Simulation summary

Compound & Symmetry & System & Functional & Remark & γ_surf [J m-2] \\
\hline
orthorhombic Ga2PbTe2Se2 (0 1 1) & Cccm & - & r²SCAN+rVV10 & - & 0.29 \\
Co3CuN & Pm-3m & (211) surface & DFT (r2SCAN) & - & 2.11 \\
monoclinic Ag2SiS3 (0 2 1) & Cc & - & DFT (r2SCAN) & - & 0.38 \\
tetragonal NbCu2AgSe4 (0 0 1) & P-42m & - & DFT (r2SCAN) & may be polar & 0.55 \\
tetragonal RhNiSc4 (3 3 2) & I422 & - & DFT (r2SCAN) & - & 1.42 \\
AgAl3As2Te2 & Fmm2 & (113) surface & DFT (r2SCAN) & - & 0.57 \\
tetragonal SnIn2Se (1 0 2) & I-42d & - & r²SCAN+rVV10 & - & 0.54 \\
cubic Al2Nb3C (2 1 0) & P4132 & - & DFT (r2SCAN) & - & 2.58 \\